Q: What does harmonic transition-state theory on optB88-vdW//rev-vdW-DF2 give for the reaction MoO(HCl)(NH)* → MoO(NH)* + HCl* on Mo/N-terminated β-Mo2N(001) (remark: the same calculation in rev-vdW-DF2 missed its lab check on barriers; the barrier may be far too high, as the path may not begin at the reactant's lowest pose; only an estimate, as no saddle converged)?
A: The log10 of the forward rate coefficient in s⁻¹ at 200 °C is 2.7, the log10 of the forward rate coefficient in s⁻¹ at 300 °C is 4.4, the log10 of the forward rate coefficient in s⁻¹ at 400 °C is 5.6 and the log10 of the reverse rate coefficient in s⁻¹ per surface site at 300 °C, for unit coverages of the reacting species is 3.0.

Q: What does harmonic transition-state theory on RPBE//rev-vdW-DF2 give for the loss of one H atom from adsorbed NH3 to the W(110) surface, leaving NH2* and H*?
A: The log10 of the forward rate coefficient in s⁻¹ at 200 °C is 3.3, the log10 of the forward rate coefficient in s⁻¹ at 300 °C is 4.8, the log10 of the forward rate coefficient in s⁻¹ at 400 °C is 5.9, the log10 of the reverse rate coefficient in s⁻¹ per surface site at 300 °C, for unit coverages of the reacting species is -1.6 and the common logarithm of the reaction probability per molecule striking the surface from the gas at 300 °C is -4.7.

Q: What does harmonic transition-state theory on optB88-vdW//rev-vdW-DF2 give for the reaction Rh(acac)(cod)* + O* → Rh(CH3C(O)CHC(CH2)O)(cod)* + OH* on Rh(111) (acac: acetylacetonate, cod: 1,5-cyclooctadiene) (remark: the same calculation in rev-vdW-DF2 missed its lab check on barriers)?
A: The log10 k_fwd (s⁻¹ per site, unit coverages) at 200 °C is 3.1, the log10 k_fwd (s⁻¹ per site, unit coverages) at 300 °C is 4.8, the log10 k_fwd (s⁻¹ per site, unit coverages) at 400 °C is 6.0 and the log10 of the reverse rate coefficient in s⁻¹ per surface site at 300 °C, for unit coverages of the reacting species is 4.8.

Q: What does harmonic transition-state theory on RPBE//rev-vdW-DF2 give for the reaction C2H4* → CH2CH* + H* on Ir(111) precovered with 3.9 C per nm² (1.03 nm² cell) (remark: the search may have missed a lower arrangement of the layer)?
A: The log10 of the forward rate coefficient in s⁻¹ at 200 °C is 8.1, the log10 of the forward rate coefficient in s⁻¹ at 300 °C is 8.9 and the log10 of the forward rate coefficient in s⁻¹ at 400 °C is 9.5.

Q: What does harmonic transition-state theory on optB88-vdW//rev-vdW-DF2 give for the dissociation step CHCHCH(ad) → C2H2(ad) + CH(ad) on Ni/Si-terminated NiSi(111) precovered with 13.0 × 10¹⁴ Si atoms/cm² (surface cell area 1.16 nm²) (remark: the same calculation in rev-vdW-DF2 missed its lab check on clean surfaces' barriers)?
A: The log10 of the forward rate coefficient in s⁻¹ at 200 °C is -4.3, the log10 of the forward rate coefficient in s⁻¹ at 300 °C is -1.2, the log10 of the forward rate coefficient in s⁻¹ at 400 °C is 0.9 and the log10 of the reverse rate coefficient in s⁻¹ per surface site at 300 °C, for unit coverages of the reacting species is 1.2.

Task: estimate the harmonic transition-state theory on RPBE//rev-vdW-DF2 result for the reaction Mo(CH2CHCH2)Cp(CO)2* + O* → Mo(CH2CHCH2)Cp(CO)* + CO2* on Mo(321) (remark: the barrier may be far too high, as the path may not begin at the reactant's lowest pose; only an estimate, as no saddle converged).
Answer: log10 k_fwd (s⁻¹ per site, unit coverages) at 200 °C -19.8, log10 k_fwd (s⁻¹ per site, unit coverages) at 300 °C -13.8, log10 k_fwd (s⁻¹ per site, unit coverages) at 400 °C -9.7 and log10 of the reverse rate coefficient in s⁻¹ per surface site at 300 °C, for unit coverages of the reacting species -12.7

Q: What does harmonic transition-state theory on RPBE//rev-vdW-DF2 give for the loss of one H atom from adsorbed CH3N(C)CH3 to the Ru(0001) surface, leaving CH3N(C)CH2* and H*?
A: The log10 of the forward rate coefficient in s⁻¹ at 200 °C is 3.2, the log10 of the forward rate coefficient in s⁻¹ at 300 °C is 4.8, the log10 of the forward rate coefficient in s⁻¹ at 400 °C is 5.9 and the log10 of the reverse rate coefficient in s⁻¹ per surface site at 300 °C, for unit coverages of the reacting species is 5.8.

Task: estimate the harmonic transition-state theory on optB88-vdW//rev-vdW-DF2 result for the surface reaction HCO* → CO* + H* on the Al-terminated γ-TiAl(110) surface (remark: the same calculation in rev-vdW-DF2 missed its lab check on barriers).
Answer: log10 of the forward rate coefficient in s⁻¹ at 200 °C 7.9, log10 of the forward rate coefficient in s⁻¹ at 300 °C 8.9, log10 of the forward rate coefficient in s⁻¹ at 400 °C 9.6 and log10 of the reverse rate coefficient in s⁻¹ per surface site at 300 °C, for unit coverages of the reacting species 6.7

Task: estimate the harmonic transition-state theory on r2SCAN+rVV10//rev-vdW-DF2 result for the formation of surface-bound Al(acac) and one Cl adatom from Al(acac)Cl adsorbed on the Al/Sc-terminated (111) facet of Al3Sc (acac: acetylacetonate) (remark: the same calculation in rev-vdW-DF2 missed its lab check on barriers; an earlier saddle may be higher).
Answer: log10 of the forward rate coefficient in s⁻¹ at 200 °C 8.5, log10 of the forward rate coefficient in s⁻¹ at 300 °C 9.3, log10 of the forward rate coefficient in s⁻¹ at 400 °C 9.9 and log10 of the reverse rate coefficient in s⁻¹ per surface site at 300 °C, for unit coverages of the reacting species 10.1

Q: What does harmonic transition-state theory on RPBE//rev-vdW-DF2 give for the loss of one H atom from adsorbed CHNC(CH3)NC to the Co(0001) surface, leaving CNC(CH3)NC* and H*?
A: The log10 of the forward rate coefficient in s⁻¹ at 200 °C is 13.0, the log10 of the forward rate coefficient in s⁻¹ at 300 °C is 13.1, the log10 of the forward rate coefficient in s⁻¹ at 400 °C is 13.1 and the log10 of the reverse rate coefficient in s⁻¹ per surface site at 300 °C, for unit coverages of the reacting species is 5.4.

Q: What does harmonic transition-state theory on rev-vdW-DF2 give for the reaction TiI4* + H* → TiI3* + HI* on Al-terminated Al3Ti(110) (remark: this method missed its lab check on barriers; probably too high; only an estimate, as no saddle converged)?
A: The log10 k_fwd (s⁻¹ per site, unit coverages) at 200 °C is -3.1, the log10 k_fwd (s⁻¹ per site, unit coverages) at 300 °C is 0.2, the log10 k_fwd (s⁻¹ per site, unit coverages) at 400 °C is 2.5 and the log10 of the reverse rate coefficient in s⁻¹ per surface site at 300 °C, for unit coverages of the reacting species is 10.2.

Task: estimate the harmonic transition-state theory on rev-vdW-DF2 result for splitting of Ti(HCl)(NH)* into Ti(NH)* + HCl* on the mixed nitrogen/titanium-terminated TiN(100) surface (remark: this method missed its lab check on barriers; freeing the products takes more than this barrier; only an estimate, as no saddle converged; a reactant or product has no intact minimum; further bonds break past the saddle).
Answer: log10 of the forward rate coefficient in s⁻¹ at 200 °C 9.1, log10 of the forward rate coefficient in s⁻¹ at 300 °C 9.8 and log10 of the forward rate coefficient in s⁻¹ at 400 °C 10.3

Task: estimate the harmonic transition-state theory on rev-vdW-DF2 result for CNH* → CN* + H* on Co/Si-terminated CoSi2(110) (remark: this method missed its lab check on barriers).
Answer: log10 of the forward rate coefficient in s⁻¹ at 200 °C 5.7, log10 of the forward rate coefficient in s⁻¹ at 300 °C 6.8, log10 of the forward rate coefficient in s⁻¹ at 400 °C 7.6 and log10 of the reverse rate coefficient in s⁻¹ per surface site at 300 °C, for unit coverages of the reacting species 8.6

Task: estimate the harmonic transition-state theory on rev-vdW-DF2 result for the reaction H2O* + I* → HI* + OH* on the Al/Ni-terminated NiAl(110) surface (remark: this method missed its lab check on barriers).
Answer: log10 k_fwd (s⁻¹ per site, unit coverages) at 200 °C 0.8, log10 k_fwd (s⁻¹ per site, unit coverages) at 300 °C 2.7, log10 k_fwd (s⁻¹ per site, unit coverages) at 400 °C 4.1 and log10 of the reverse rate coefficient in s⁻¹ per surface site at 300 °C, for unit coverages of the reacting species 10.0

Q: What does harmonic transition-state theory on optB88-vdW//rev-vdW-DF2 give for dissociation of adsorbed SiFI into adsorbed SiI and an adsorbed F atom on Si-terminated MnP-type RhSi(011) (axes b < a < c) (remark: the same calculation in rev-vdW-DF2 missed its lab check on barriers)?
A: The log10 of the forward rate coefficient in s⁻¹ at 200 °C is 7.2, the log10 of the forward rate coefficient in s⁻¹ at 300 °C is 8.1, the log10 of the forward rate coefficient in s⁻¹ at 400 °C is 8.8 and the log10 of the reverse rate coefficient in s⁻¹ per surface site at 300 °C, for unit coverages of the reacting species is 8.5.

Q: What does harmonic transition-state theory on RPBE//rev-vdW-DF2 give for the reaction Ni(dmap)2* → Ni(CH3N(CH3)CHCH(CH3)O)(dmap)* + H* on Si-terminated NiSi2(111) (dmap: 1-dimethylamino-2-propoxide)?
A: The log10 of the forward rate coefficient in s⁻¹ at 200 °C is -8.0, the log10 of the forward rate coefficient in s⁻¹ at 300 °C is -4.3, the log10 of the forward rate coefficient in s⁻¹ at 400 °C is -1.7, the log10 of the reverse rate coefficient in s⁻¹ per surface site at 300 °C, for unit coverages of the reacting species is -13.0 and the common logarithm of the reaction probability per molecule striking the surface from the gas at 300 °C is -24.0.